First-principles data

With DFT-LDA, we obtain for BaMg₃O₄ (space group Cmmm) an average electron effective mass of 0.30 mₑ.
Calculations on LiMgInO3 (space group Imm2) with r²SCAN+rVV10 yield an average electron effective mass of 0.33 mₑ.
With PBEsol+D3(BJ), we obtain for CsPSO2 (space group Immm) (remark: doubtful: it relaxed to a cell whose proportions differ from the given one's by over 8%) an average electron effective mass of 1.66 mₑ.
Calculations on Mg₂Zn₂STe₂Se (space group Pm) with PBEsol+D3(BJ) yield an average electron effective mass of 0.15 mₑ.
With DFT-LDA, we obtain for SnGe₃S₃Te (space group Pm) an average electron effective mass of 0.74 mₑ.
With DFT (PBEsol), we obtain for Sr₂MnHgO₂Se₂ (space group Cm) an average electron effective mass of 0.18 mₑ.
Calculations on Ra3SrSe4 (space group Cmmm) with TASK (remark: doubtful) yield an average electron effective mass of 0.45 mₑ.
With r²SCAN+D3(BJ), we obtain for TaNbO₂I₄ (space group Cm) (remark: doubtful) an average electron effective mass of 0.90 mₑ.
With r²SCAN+D3(BJ), we obtain for RbNaZnS₂ (space group C2/c) an average electron effective mass of 0.28 mₑ.
Calculations on ScSi₂NbO₈ (space group I-4m2) with DFT (PBEsol) yield an average electron effective mass of 1.86 mₑ.
Calculations on Ag2MgSiO4 (space group I-42m) with HSE06 hybrid DFT yield an average electron effective mass of 0.39 mₑ.
Calculations on Mg₂Zn₂Se₃Te (space group C2) with r2SCAN meta-GGA yield an average electron effective mass of 0.18 mₑ.
Calculations on Cs₃AgBr₄ (space group Pm-3m) with DFT-LDA yield an average electron effective mass of 0.31 mₑ.
Calculations on MgCdZn₂Se₄ (space group P3m1) with r²SCAN+D3(BJ) yield an average electron effective mass of 0.14 mₑ.
Calculations on Cs₃SO₄Br (space group P-43m) with vdW-DF2 yield an average electron effective mass of 0.42 mₑ.
Calculations on Cd5SeTe4 (space group I-4) with r2SCAN meta-GGA yield an average electron effective mass of 0.09 mₑ.
Calculations on RbCsI₂Se₆ (space group Pm) with LAK yield an average electron effective mass of 0.40 mₑ.
With DFT-LDA, we obtain for CaPb₂SnTe₄ (space group P2/m) (remark: doubtful) an average electron effective mass of 0.12 mₑ.
With SOGGA, we obtain for ordered Ca₀.₈Sr₀.₂O (space group I4/m) (remark: doubtful) an average electron effective mass of 0.54 mₑ.
With DFT-LDA, we obtain for CsHSe (space group I4mm) an average electron effective mass of 0.36 mₑ.
With DFT (PBEsol), we obtain for Ca₄Zn₄S₅Se₃ (space group P3m1) an average electron effective mass of 0.24 mₑ.
With DFT-LDA, we obtain for Ba₂TiPbO₆ (space group Amm2) an average electron effective mass of 0.54 mₑ.
With vdW-DF2, we obtain for SrCaO2 (space group R-3m) an average electron effective mass of 0.57 mₑ.
Calculations on CdB₂GeO₆ (space group R-3) with DFT (PBEsol) yield an average electron effective mass of 0.48 mₑ.